Computed values

Ag2Ga2S3Te in C2 (+1.5% biaxial strain in the (001) plane) was studied in GGA-PBEsol (remark: without LO-TO splitting), where its highest-frequency Γ mode without LO–TO splitting equals 327 1/cm.
Within LDA, MgSe4SiTl2 in I-42m ((001) plane strained biaxially by +2%, remaining dimensions unchanged) is found to have a computed Eg of 0.36 eV.